[HSE06] Zr-Ti-Ag compound ZrTiAg [I4mm], +2% uniaxial strain along [100], other dimensions held (remark: without LO-TO splitting): highest-frequency Γ mode without LO–TO splitting = 254 1/cm
[PBEsol] Zr-Au-Ga compound ZrAu2Ga [I4/mmm]: ΔEf = -0.49 eV per atom
[r2SCAN+D3(BJ)] B6Sb5P [P31m]: reciprocal of the direction-averaged inverse hole effective mass = 0.291 m₀, highest Gamma-point phonon wavenumber of the calculated cell = 699.0 1/cm, excess enthalpy over a mechanical mixture of P63mc BP and P63mc BSb = 36.16 meV per atom
[PET-OMat-S (machine-learned potential)] Ti2C (titanium carbide) [P42/mnm]: volume per atom = 13.2 Å^3/atom
[HSE06] Ta-Nb-W compound TaNbW10 [P-1]: volume per atom = 16.1 Å^3/atom
[MACE-MPA-0+D3(BJ) (machine-learned potential)] Zr3S2Se4 [P3m1]: lowest zone-center optical phonon frequency (negative if imaginary) = 18.34 1/cm
[rVV10] Zr2S3Te [P3m1], -1% biaxial strain in the (0001) plane: lowest zone-center optical phonon frequency (negative if imaginary) = 26.52 1/cm
[SevenNet-0 (machine-learned potential)] Sr-Ru-Ni compound SrRuNi [Imma]: compression modulus = 101 GPa
[r2SCAN] Sc-Hf-Ti-Ir compound Sc4HfTiIr6 [C2/m], +1% biaxial strain in the (100) plane: d_max from Sc to its first coordination shell = 3.441 angstrom, out-of-plane strain normal to (100) = -0.837 %
[HSE06] Pb3SeTe2 [Immm], +2% biaxial strain in the (001) plane: volume per atom = 33.7 Å^3/atom
[HSE06] Zr-Zn-Al compound Zr2ZnAl [Pmmm]: computed Eg = 0.00 eV
[PBEsol] Ba-Cd-Sn compound BaCdSn [Cmcm]: volume per atom = 32.7 Å^3/atom
[HISS] GaAl3As3Sb [Amm2]: reciprocal of the direction-averaged inverse hole effective mass = 0.241 m₀, shear modulus (VRH average) = 44.58 GPa, aggregate Young's modulus Y (VRH) = 111.1 GPa, Voigt-Reuss-Hill Poisson ratio ν_VRH = 0.246, theoretical Vickers hardness (Hv, empirical model) = 6.731 GPa, longitudinal sound velocity vl (polycrystalline) = 5.568 km s⁻¹
[PBEsol] V2CrCo6Al3 [Immm]: N(E) within ~0.4 eV of EF = 0.723 states/eV per atom, spin polarization P close to the Fermi level = 59.87 %, shear modulus (VRH average) = 108.1 GPa, aggregate Young's modulus Y (VRH) = 277.8 GPa, highest Gamma-point phonon wavenumber of the calculated cell = 385.6 1/cm, maximum spin magnetic moment on a single atom = 1.971 μ_B
[LDA] CaCd4Se4Te [Cm] (remark: doubtful: it includes the strain energy of another functional's geometry): excess enthalpy over a mechanical mixture of I4/m Ca5Se4Te and I4/m Cd5Se4Te = 10.01 meV per atom
[PET-OMAD-S (machine-learned potential)] CsRb5Au2Br4 (cesium rubidium gold bromide) [C2/m], -1% biaxial strain in the (001) plane: volume per atom = 40.9 Å^3/atom